Simulation summary

According to GGA-PBEsol, Na2CdSnTe4 (space group I-4) (remark: without LO-TO splitting) has a top optical phonon of 185 cm-1.
At the r²SCAN level, Ba$_{3}$As$_{2}$ (space group #164) (remark: without LO-TO splitting) shows a top optical phonon of 134 cm-1.